{"compound": "ZrTa2C2", "space_group": "#15", "method": "r2SCAN", "total magnetic moment per atom [μB/atom]": 0.00}
{"compound": "Fe13Zn3", "space_group": "#221", "method": "r2SCAN", "crystallographic density D_x [g/cc]": 7.98, "energy above the convex hull of competing phases [meV per atom]": 30, "cohesive energy [eV/atom]": 4.04, "D(E_F) [per eV per atom]": 0.42}
{"compound": "Li2Mn3F8", "space_group": "#166", "method": "r2SCAN+U", "mean atomic volume [Å³/atom]": 12.3}
{"compound": "Ti4AlSi7", "space_group": "#119", "method": "r2SCAN", "formation energy [eV/atom]": -0.56}
{"compound": "Al3BC3", "space_group": "#194", "system": "(10-10) slab", "method": "r2SCAN", "surface energy [J m⁻²]": 1.67}
{"compound": "Sr3GaN3", "space_group": "P63/m", "method": "r2SCAN", "crystallographic density D_x [g/cc]": 4.63, "energy above the convex hull of competing phases [meV per atom]": -30, "cohesive energy [eV/atom]": 4.02, "observed": "density = 4.616 g/cm³ (hexagonal, 235 K, calculated from X-ray cell)"}
{"compound": "TiSnO4", "space_group": "#113", "method": "r2SCAN", "mean atomic volume [Å³/atom]": 11.3}
{"compound": "spinel zinc gallate", "method": "a learned potential, Reuss's bound at 300 K, on a structure that the potential relaxed and DFT didn't", "Reuss bulk modulus at 300 K from a machine-learning interatomic potential [GPa]": 196.6, "observed": "bulk modulus = 233 GPa (spinel)"}